{"formula": "HfNbV2N4", "sg": "P3m1, no. 156", "xc": "PBEsol", "lowest optical phonon at the zone centre (negative if imaginary) [cm⁻¹]": 108.7, "resistivity from phonons at 300 K (in the basal plane) [μΩ cm]": 19.63, "resistivity from phonons at 300 K (along c) [μΩ cm]": 181.8, "electron-phonon coupling constant λ": 0.183, "electrons' mean free path at 300 K [nm]": 8.281}
{"formula": "MgCrBr6", "sg": "R-3", "xc": "PBEsol", "bulk modulus [GPa]": 32}